With DFT-PBEsol, we obtain for a phosphorus-for-selenium substitution (PSe) in Y₄TeSe₂ [R-3m, No. 166] (dopant: P, 12.5%) a density of states within about 0.4 eV of the Fermi level of 0.607 states/eV per atom. Calculations on a germanium-for-silicon substitution (GeSi) (next to 4 Hf, 2 Si and 3 Zr) in HfZrSi₂ [Amm2, No. 38] (1 out of 12) with DFT-PBEsol yield a density of states within about 0.4 eV of the Fermi level of 0.319 states/eV per atom. With DFT-HSE06, we obtain for a (1 1 0) slab of Pd₃CuIn₂ [P4/mmm, No. 123] (d_slab = 4.6 Å) a density of states within about 0.2 eV of the Fermi level of 0.378 states/eV per atom. With DFT-PBEsol, we obtain for a tantalum-for-hafnium substitution (TaHf) in HfZr₃Bi₄ [Pmmn, No. 59] (1 out of 4) a substitution energy of 1.2 eV.